DFT results

When LiThFeH5 (space group P-4m2) is calculated with r²SCAN, the total magnetic moment per atom is 0.00 μB per atom.
We ran r2SCAN+D3 on SrCl2·2H2O (space group C2/c) and found that its total magnetic moment per atom is 0.00 μB per atom.
When Bi2Pt2Li3Na (space group I-42d) is calculated with r²SCAN, the total magnetic moment per atom is 0.00 μB per atom.
When SmCd2Ga2 (space group Imma) is calculated with r²SCAN (remark: 4f moments left out), the total magnetic moment per atom is 0.00 μB per atom.
When PtRbP (space group P63/mmc) is calculated with r2SCAN+rVV10, the total magnetic moment per atom is 0.00 μB per atom.
We ran r²SCAN on TiRhCuO4 (space group Imma) and found that its total magnetic moment per atom is 0.00 μB per atom.
When AlNiNa2O4 (space group C2/m) is calculated with r2SCAN+U, the total magnetic moment per atom is 0.00 μB per atom.
When BeLi2GeS4 (space group I-4) is calculated with r²SCAN, the total magnetic moment per atom is 0.00 μB per atom.
We ran r²SCAN on KBe2(BO3)F2 (space group R32) and found that its total magnetic moment per atom is 0.00 μB per atom.
When FeMnKSe2 (space group Pmn21) is calculated with r²SCAN (remark: the magnetic order is undecided), the total magnetic moment per atom is 0.00 μB per atom.
We ran r2SCAN+U on Fe2OCl4 (space group P-1) and found that its total magnetic moment per atom is 0.00 μB per atom.
When Pd3Li2O7 (space group C2/m) is calculated with r²SCAN, the total magnetic moment per atom is 0.00 μB per atom.